Calculated properties

At the r²SCAN shifted to the HSE06 gap level, monoclinic Bi2WO6 [C2/m] shows a RI (long-wavelength limit) of 2.41, an electronic dielectric constant of 5.83, a refractive index at 589 nm of 2.52, a birefringence in the long-wavelength limit of 0.082, a birefringence at 589 nm of 0.108 and an Abbe's number of 18.
According to r2SCAN, rhombohedral Na3Mn3VSe8 [R-3m] has an average volume per atom of 22.3 Å3/atom.
At the r²SCAN+U level, monoclinic NiRhCm2O6 [P21/c] shows a D(EF) with spin-orbit interaction of 0.51 per eV per atom.
At the r2SCAN level, hexagonal BaSr4Al5Sn [P-6m2] shows a G of 20.7 GPa, an elastic modulus of 52.4 GPa, a Poisson ratio of 0.26, a theoretical density of 3.75 g/cm^3, a B of 36.8 GPa and an elastic anisotropy index Aᵁ of 0.01.
According to r²SCAN shifted to the HSE06 gap, monoclinic FrP2IO8 [C2/m] has a RI (long-wavelength limit) of 1.88, an electronic dielectric constant of 3.55, a refractive index at 589 nm of 1.96, a birefringence in the long-wavelength limit of 0.086, a birefringence at 589 nm of 0.108 and an Abbe's number of 16.
At the r2SCAN level, tetragonal Sc2IrAl8 [P4/mmm] shows an electric field gradient (EFG) Vzz at scandium nuclei of -0.15 ×10²¹ V/m², a (Vxx − Vyy)/Vzz at the Sc site of 0.00, an unsigned quadrupole coupling constant (QCC) of Sc of 0.812 MHz and a highest Sc NQR frequency of 0.174 MHz.
At the r²SCAN+rVV10 level, trigonal (CH3NH3)2KRuBr6 [P-3m1] shows an average volume per atom of 14.7 Å3/atom.
According to r2SCAN, orthorhombic NbPd6Ag5 [Cmmm] has an ε2^inter(3 eV) of 13 and an ε2^inter(5 eV) of 5.1.
At the r2SCAN level, monoclinic Y4SiTeS2 [P2/m] shows an ε2^inter(0.5 eV) of 11, an ε2^inter(0.75 eV) of 7.9, an ε2^inter(1 eV) of 7.2, an ε2^inter(1.25 eV) of 8.6, an ε2^inter(1.5 eV) of 7.3 and an ε2^inter(2 eV) of 8.2.
At the r2SCAN level, the 99Ru Mössbauer spectrum of ScMgRu [Cmcm] shows an isomeric shift of ruthenium referred to Ru metal of -0.22 mm/s, a Ru quadrupole coupling constant of 0.44 mm/s, an electric field gradient (EFG) Vzz at ruthenium nuclei of 5.64 ×10²¹ V/m² and a (Vxx − Vyy)/Vzz at the Ru site of 0.46.
At the r2SCAN level, monoclinic CsCeO(AsO4) [C2/c] shows an electric field gradient (EFG) Vzz at cesium nuclei of -8.67 ×10²¹ V/m², a (Vxx − Vyy)/Vzz at the Cs site of 0.62, an unsigned quadrupole coupling constant (QCC) of Cs of 0.719 MHz, a highest Cs NQR frequency of 0.148 MHz, an electric field gradient (EFG) Vzz at cerium nuclei of 27.6 ×10²¹ V/m² and a (Vxx − Vyy)/Vzz at the Ce site of 0.58.
At the r²SCAN+rVV10 level, monoclinic PbSnBr4 [P2/m] shows an electron m* (∥ b) of 0.32 m_e, an effective electron mass in the c direction of 0.33 m_e and an electron effective mass along the a axis of 1.3 m_e.
At the r2SCAN level, orthorhombic MgPd2Sn2 [Pmmn] shows an ε2^inter(3 eV) of 8.9 and an ε2^inter(5 eV) of 7.5.
According to r2SCAN, rhombohedral Zr3ON [R-3] has a DOS(EF) of 0.50 per eV per atom.
According to r²SCAN+U, orthorhombic MnF3 [Pbam] has an effective density of states in the valence band at room temperature of 1.8e+20 per cm³, a spacing between the uppermost valence band and the next one of like spin of 0.46 eV and an energy separation between the spin-up and spin-down valence-band maxima of 2.34 eV.
At the r2SCAN level, rhombohedral V2MoCr2 [R-3m] shows a ρλ figure of merit along the worst transport axis of 10.9 ×10⁻¹⁶ Ω m².
According to HSE06, monoclinic Nb5V3S20 [Cm] has a calculated direct band gap of 0.46 eV.
According to r²SCAN+rVV10, tetragonal Ca8As5Cl [I-4] has a m*_DOS (electrons) of 0.94 m_e, a 300 K effective density of conduction-band states NC of 2.3e+19 per cm³, an energy separation to the next conduction band of 0.17 eV, a hole effective mass of 0.65 m_e, a mh* (DOS) of 1.1 m_e and an effective density of states in the valence band at room temperature of 2.8e+19 per cm³.
At the r2SCAN level, tetragonal Pd12CuSn3 [P4/mmm] shows a Pd-4d N(EF) per eV per Pd atom of 0.73, a Cu-3d N(EF) per eV per Cu atom of 0.46, a Sn-5s N(EF) per eV per Sn atom of 0.14 and a Sn-5p N(EF) per eV per Sn atom of 0.26.
According to r²SCAN+U, Mn3Sn2V(PO4)6 [R3] has a Bader partial charge averaged over Mn sites of 1.81 e, a Bader partial charge averaged over Sn sites of 2.15 e, a Bader partial charge averaged over V sites of 2.33 e, a Bader partial charge averaged over P sites of 3.89 e and a Bader partial charge averaged over O sites of -1.48 e.
According to r2SCAN, monoclinic Cu2Ag5Au5 [C2/m] has a Bader partial charge averaged over Cu sites of 0.29 e, a Bader partial charge averaged over Ag sites of 0.15 e and a Bader partial charge averaged over Au sites of -0.27 e.
At the r2SCAN level, orthorhombic Sc4SnGeN [Cmcm] shows an average QTAIM atomic volume of Sc of 11.8 Å3, an average QTAIM atomic volume of Sn of 39.1 Å3, an average QTAIM atomic volume of Ge of 35.7 Å3 and an average QTAIM atomic volume of N of 13.8 Å3.
At the r2SCAN level, triclinic IrTa(PO4)3 [P1] shows an average volume per atom of 13.4 Å3/atom.
According to r²SCAN+U, ZnMnRuO6 [P42nm] has an average QTAIM atomic volume of Zn of 8.0 Å3, an average QTAIM atomic volume of Mn of 6.7 Å3, an average QTAIM atomic volume of Ru of 9.4 Å3 and an average QTAIM atomic volume of O of 11.1 Å3.